Simulation summary

Task: estimate the scalar-relativistic r2SCAN result for an isolated pair of neutral C and F atoms (lowest electronic state found).
Answer: energy of the next electron configuration found above the lowest (0.3 Å apart) 0.51 eV, energy of the next electron configuration found above the lowest (0.35 Å apart) 0.38 eV, energy of the next electron configuration found above the lowest (0.4 Å apart) 0.61 eV, energy of the next electron configuration found above the lowest (0.45 Å apart) 0.61 eV, energy of the next electron configuration found above the lowest (0.5 Å apart) 0.58 eV and energy of the next electron configuration found above the lowest (0.6 Å apart) 0.42 eV

Q: What does scalar-relativistic r2SCAN give for the Ga–Rb pair (neutral atoms, isolated) (lowest electronic state found)?
A: The energy of the next electron configuration found above the lowest (0.25 Å apart) is 0.58 eV, the energy of the next electron configuration found above the lowest (0.5 Å apart) is 0.35 eV, the energy of the next electron configuration found above the lowest (0.6 Å apart) is 0.41 eV, the energy of the next electron configuration found above the lowest (0.7 Å apart) is 0.81 eV, the energy of the next electron configuration found above the lowest (2.2 Å apart) is 0.98 eV and the energy of the next electron configuration found above the lowest (2.4 Å apart) is 0.64 eV.

Task: estimate the scalar-relativistic r2SCAN result for the Ca–Pd pair (neutral atoms, isolated) (lowest electronic state found).
Answer: energy of the next electron configuration found above the lowest (0.35 Å apart) 0.25 eV, energy of the next electron configuration found above the lowest (0.45 Å apart) 0.85 eV, energy of the next electron configuration found above the lowest (0.5 Å apart) 0.04 eV and energy of the next electron configuration found above the lowest (0.6 Å apart) 0.23 eV

Task: estimate the scalar-relativistic r2SCAN result for the Si–Hf pair (neutral atoms, isolated) (lowest electronic state found).
Answer: energy of the next electron configuration found above the lowest (0.4 Å apart) 0.27 eV, energy of the next electron configuration found above the lowest (0.45 Å apart) 0.76 eV, energy of the next electron configuration found above the lowest (0.5 Å apart) 0.01 eV, energy of the next electron configuration found above the lowest (0.8 Å apart) 0.04 eV, energy of the next electron configuration found above the lowest (0.9 Å apart) 0.69 eV and energy of the next electron configuration found above the lowest (1 Å apart) 0.52 eV

Task: estimate the scalar-relativistic r2SCAN result for the Ar–Ca pair (neutral atoms, isolated) (lowest electronic state found).
Answer: energy of the next electron configuration found above the lowest (0.2 Å apart) 0.08 eV, energy of the next electron configuration found above the lowest (0.25 Å apart) 0.10 eV, energy of the next electron configuration found above the lowest (0.3 Å apart) 0.52 eV, energy of the next electron configuration found above the lowest (0.35 Å apart) 0.55 eV, energy of the next electron configuration found above the lowest (0.5 Å apart) 0.50 eV and energy of the next electron configuration found above the lowest (0.7 Å apart) 0.51 eV

Task: estimate the scalar-relativistic r2SCAN result for the In–Ta pair (neutral atoms, isolated) (lowest electronic state found).
Answer: energy of the next electron configuration found above the lowest (0.9 Å apart) 0.08 eV, energy of the next electron configuration found above the lowest (1 Å apart) 0.13 eV, energy of the next electron configuration found above the lowest (1.1 Å apart) 0.40 eV, energy of the next electron configuration found above the lowest (1.2 Å apart) 0.04 eV, energy of the next electron configuration found above the lowest (1.3 Å apart) 0.58 eV and energy of the next electron configuration found above the lowest (1.4 Å apart) 0.71 eV

Task: estimate the scalar-relativistic r2SCAN result for the W–Pb pair (neutral atoms, isolated) (lowest electronic state found).
Answer: energy of the next electron configuration found above the lowest (2.4 Å apart) 0.37 eV and energy of the next electron configuration found above the lowest (2.6 Å apart) 0.61 eV

Q: What does scalar-relativistic r2SCAN give for the N–Lu pair (neutral atoms, isolated) (lowest electronic state found)?
A: The energy of the next electron configuration found above the lowest (0.5 Å apart) is 0.07 eV, the energy of the next electron configuration found above the lowest (0.7 Å apart) is 0.41 eV, the energy of the next electron configuration found above the lowest (0.8 Å apart) is 0.16 eV, the energy of the next electron configuration found above the lowest (0.9 Å apart) is 0.56 eV, the energy of the next electron configuration found above the lowest (1 Å apart) is 0.16 eV and the energy of the next electron configuration found above the lowest (1.1 Å apart) is 0.04 eV.

Q: What does scalar-relativistic r2SCAN give for an isolated pair of neutral S and Rh atoms (lowest electronic state found)?
A: The energy of the next electron configuration found above the lowest (0.3 Å apart) is 0.76 eV, the energy of the next electron configuration found above the lowest (0.35 Å apart) is 0.65 eV, the energy of the next electron configuration found above the lowest (0.4 Å apart) is 0.78 eV, the energy of the next electron configuration found above the lowest (0.45 Å apart) is 0.03 eV, the energy of the next electron configuration found above the lowest (0.9 Å apart) is 0.03 eV and the energy of the next electron configuration found above the lowest (1 Å apart) is 0.66 eV.

Q: What does scalar-relativistic r2SCAN give for an isolated pair of neutral Cd and Au atoms (lowest electronic state found)?
A: The energy of the next electron configuration found above the lowest (0.4 Å apart) is 0.43 eV, the energy of the next electron configuration found above the lowest (0.45 Å apart) is 0.97 eV, the energy of the next electron configuration found above the lowest (0.5 Å apart) is 0.82 eV, the energy of the next electron configuration found above the lowest (1 Å apart) is 0.29 eV, the energy of the next electron configuration found above the lowest (1.1 Å apart) is 0.20 eV and the energy of the next electron configuration found above the lowest (1.2 Å apart) is 0.31 eV.

Q: What does scalar-relativistic r2SCAN give for the Mg–Mn pair (neutral atoms, isolated) (lowest electronic state found)?
A: The energy of the next electron configuration found above the lowest (0.15 Å apart) is 0.19 eV, the energy of the next electron configuration found above the lowest (0.2 Å apart) is 0.98 eV, the energy of the next electron configuration found above the lowest (0.3 Å apart) is 0.89 eV, the energy of the next electron configuration found above the lowest (0.35 Å apart) is 0.64 eV, the energy of the next electron configuration found above the lowest (0.6 Å apart) is 0.98 eV and the energy of the next electron configuration found above the lowest (0.8 Å apart) is 0.79 eV.

Q: What does scalar-relativistic r2SCAN give for the Zn–Sr pair (neutral atoms, isolated) (lowest electronic state found)?
A: The energy of the next electron configuration found above the lowest (2.6 Å apart) is 0.09 eV, the energy of the next electron configuration found above the lowest (2.8 Å apart) is 0.18 eV, the energy of the next electron configuration found above the lowest (3 Å apart) is 0.42 eV, the energy of the next electron configuration found above the lowest (3.25 Å apart) is 0.67 eV and the energy of the next electron configuration found above the lowest (3.5 Å apart) is 0.88 eV.